First-principles data

With DD-PBE0 on HSE06 geometries, we obtain for magnesium at the gallium position neighboring phosphorus at the nitrogen position (Mg_Ga–P_N) in hexagonal gallium nitride (charge 0, spin 1/2, about C3v symmetry, nucleus: Ga with 4 N at 1.93 to 1.98 Å, 4.92 Å from the atom with the most spin, mean of 3 alike) (remark: rough, as it's sensitive to the k-mesh; the isotropic part lacks core polarization) an isotropic hyperfine parameter a(⁶⁹Ga) of -5.87 MHz and an anisotropic part (A∥ − a_iso)/2 of the ⁶⁹Ga hyperfine interaction of 2.89 MHz.

Calculations on aluminum at the gallium position neighboring titanium at the gallium position (Al_Ga–Ti_Ga) in β-gallium oxide (space group C2/m, no. 12) (charge 0, spin 1/2, on the Ga site with 6 O at a mean 2.00 Å and the Ga site with 6 O at a mean 2.00 Å, about C1 symmetry, nucleus: Ga with 4 O at 1.83 to 1.87 Å, 3.44 Å from the atom with the most spin) with PBEsol on HSE06 geometries (remark: rough, as it's sensitive to the k-mesh; the isotropic part lacks core polarization) yield an isotropic hyperfine parameter a(⁶⁹Ga) of 2.51 MHz and an anisotropic part (A∥ − a_iso)/2 of the ⁶⁹Ga hyperfine interaction of 0.42 MHz.